First-principles data

Q: What does ωB97M-V//r²SCAN+rVV10 with a CCSD(T) cluster correction give for the reaction Si2H6(g) + H* → SiH3* + SiH4(g) (exchange with a surface group; the molecule's Si atom gives one of its own H atoms to the leaving group, and takes the surface's) at a surface Si atom that is rebonded to a step on hydrogen-passivated silicon (001) 2×1 surface having SB steps with rebonded edge atoms (4.73 nm² simulation cell) (remark: not checked against measurements)?
A: The ΔE‡ (from the adsorbed state) is 2.03 eV, the ΔE‡ measured from the infinitely separated reactants is 1.50 eV, the reverse barrier from the adsorbed products is 2.11 eV and the overall activation energy, largest rise from any state to a later one, with desorption included is 2.03 eV.

Task: estimate the DFT (r2SCAN) result for Y-doped monoclinic HfO2 (P21/c) with Y on 6.25% of cation sites and charge-compensating vacancies on 1.56% of O sites (polar-phase (001) in-plane lattice, ε∥ = 0%, this phase in its lowest-energy epitaxial orientation, single quasirandom Hf30Y2O63 supercell) (remark: not checked against measurements).
Answer: short lattice constant of the pseudocubic cell 5.046 Å, bpc (apc ≤ bpc ≤ cpc) 5.261 Å and length of the longest pseudocubic cell edge 5.295 Å

Task: estimate the hybrid DFT (HSE06) result for the point defect Fe_Si in 4H-SiC (P6_3mc) (4H polytype, charge +1, spin 3/2, on the hexagonal site of Si, about C3v symmetry, nucleus: C with 3 Si at 1.87 to 1.88 Å and 1 Fe at 1.94 Å, 1.94 Å from the atom with the most spin) (remark: the ground state is unsure).
Answer: smallest-magnitude principal component of the carbon-13 HFC tensor 7.02 MHz, middle principal component of the carbon-13 HFC tensor (ordered by magnitude) 7.02 MHz, A(¹³C) principal value (largest in magnitude) 25.1 MHz and core-polarization contribution to the ¹³C isotropic hyperfine coupling constant -4.66 MHz

Task: estimate the HSE06 on r²SCAN+rVV10 geometries result for Zr-substituted perovskite BaTiO3 (2 Zr on Ti sites per 8 formula units) (disorder modeled by one quasirandom supercell at zero stress) (remark: not checked against measurements).
Answer: total energy relative to the perovskite end members (0.75 BaTiO3 + 0.25 BaZrO3) 7.2 meV per formula unit

Q: What does PBE0-D3(BJ)//ωB97X-D3(BJ) give for the gas-phase oxidative addition of SiH2Cl2 to Co(CO)2(NO) to form CoH(SiHCl2)(CO)2(NO) (remark: the same calculation in ωB97M-V missed its lab check on transition metals' reaction enthalpies; spin-contaminated; the bond is only partly broken in the product)?
A: The enthalpy of reaction at 298 K is -56.3 kJ mol⁻¹.

Task: estimate the r²SCAN ΔSCF on r²SCAN+rVV10 geometries result for a Cl atom (in Cl3MoO; bonded to Mo; accepting an H bond from O; one of 3 alike) of the adsorbed product of the step O-H* + MoOCl4 → O-MoOCl3* + HCl on hydroxylated α-Al2O3(0001), with 15.3 bridging OH per nm² (coverage 0.73 per nm²) (remark: its lab check passed, but had no case like this; the product may have lower forms).
Answer: Cl 2p3/2 BE (vs. E_vac of the adsorbate-free surface, one-point calibration to experiment) 202.06 eV

Q: What does ωB97M(2) with measured sublimation enthalpies and rev-vdW-DF2's formation energy of the solid give for the reaction 5 MoO2Cl2(g) + 22 SiHCl3(g) → Mo5Si3(s) + 19 SiCl4(g) + H2(g) + 10 H2O(g) (remark: the same calculation in ωB97M-V missed its lab check)?
A: The ΔHr at 298 K is -11.68 eV.

Q: What does LAK on r²SCAN geometries give for an In atom (neighbours O at 2.05, 2.07, 2.13, 2.15 and 2.20 Å; nearest metal Zn at 3.03 Å; 4.75 Å from the defect) at an O vacancy (charge +1; the missing O was bonded to 2 In and 2 Zn; nearest metals In at 2.1 Å, Zn at 2.4 Å, In at 2.4 Å, Zn at 2.8 Å and Zn at 3.8 Å) in InGaZnO4 in the amorphous state (remark: not checked against measurements; a learned potential made the glass; it may ionize in a larger cell; the isotropic part lacks core polarization; this form is never the stable one in HSE06)?
A: The a_iso(¹¹⁵In) is 178 MHz, the smallest-magnitude eigenvalue of the In-115 hyperfine matrix is 176 MHz, the A_mid(¹¹⁵In) (hyperfine principal value of intermediate magnitude) is 177 MHz and the ¹¹⁵In A-tensor principal value (largest by absolute value) is 181 MHz.

Task: estimate the r²SCAN + a Boltzmann size-effect model result for cubic LiPd2Sn (Fm-3m) (single-crystalline, (110) top surface, in-plane current with I ⟂ [1-10], specularity parameter p = 0 at all surfaces) (remark: not checked against measurements; its bulk resistivity comes from a calculation that missed its lab check; the phonons aren't converged; the lattice has imaginary phonons at 295 K in one or more functionals).
Answer: 295 K resistivity of a square nanowire, 5 nm × 5 nm cross-section 28.1 μΩ-cm, 295 K resistivity of a square nanowire, 10 nm × 10 nm cross-section 19.0 μΩ-cm and 295 K resistivity of a square nanowire, 20 nm × 20 nm cross-section 14.1 μΩ-cm

Q: What does r²SCAN+rVV10 give for a gain peak (mostly the Si-O stretch of O bonded to two Si) in the infrared difference spectrum (after less before, reacting groups only, field normal to the surface, 20 cm-1 line width) of the step O-H* + SiH3(NiPr2) → O-SiH3* + HNiPr2 on hydroxylated (101) face of α-cristobalite SiO2 with 4.9 OH nm⁻² present as single silanols (slab model with a cell area of 1.6 nm²) (remark: not checked against measurements; the product may have lower forms)?
A: The height-matched single-line IR intensity gained per simulation cell is 230 km/mol.

Q: What does r²SCAN + Boltzmann transport give for Heusler Ni2TaAl (remark: this method missed its lab check; the lattice has imaginary phonons at 295 K in one or more functionals; the mean free path is too short for Boltzmann transport to be reliable)?
A: The ρph(673 K) is 141 μΩ-cm.

Q: What does hybrid DFT (HSE06) give for the point defect Si_O in α-SnO (P4/nmm) (remark: an unsure finite-size correction; a charge may not be stable; this method missed its lab check)?
A: The transition level ε(0/-2) measured from the VBM is 0.30 eV and the transition level ε(0/-2) measured down from the CBM is 0.04 eV.

Task: estimate the DD-r²SCAN result for the point defect Ni_Hf in monoclinic HfO2 (P2_1/c) (lowest-energy configuration for each charge state) (remark: the spin is unsure; the supercell may bias an open shell's anisotropy; not checked against measurements).
Answer: dE_f/dε for biaxial strain in the (001) plane, tension positive, q = 0 107 meV/% and dE_f/dε (uniaxial stress ∥ [100], tensile ε > 0, q = 0) -11 meV/%

Q: What does binary-encounter-Bethe (BEB) theory on Hartree-Fock orbitals with an ωB97M-V threshold give for gaseous Sc(SH)2 (name: bis(sulfanyl)scandium) (remark: not checked against measurements; Hartree-Fock's electronic state may differ from DFT's)?
A: The electron-impact TICS at 50 eV is 12.3 Å², the electron-impact TICS at 70 eV is 12.3 Å², the electron-impact TICS at 100 eV is 11.5 Å², the electron-impact TICS at 200 eV is 8.61 Å², the electron-impact TICS at 500 eV is 4.86 Å² and the electron-impact TICS at 1000 eV is 2.90 Å².

Task: estimate the rev-vdW-DF2 result for adsorbed CH3C(CH)OH on the Ru/Si-terminated (110) surface of CsCl-type RuSi.
Answer: r(O–H) within the adsorbate 0.99 Å

Q: What does DFT (r2SCAN) give for Ge (Fd-3m) doped with 1.85 at.% substitutional As (8.1×10²⁰ cm⁻³) (periodic neutral impurities, r2SCAN lattice of the undoped host, spin-orbit coupling neglected, conduction band minimum taken at the L point) (remark: not checked against measurements; the sampled k-points may miss some valleys)?
A: The height of the Fermi level above the conduction band bottom in the undoped crystal with the same free-electron density and a uniform neutralising background is 0.432 eV.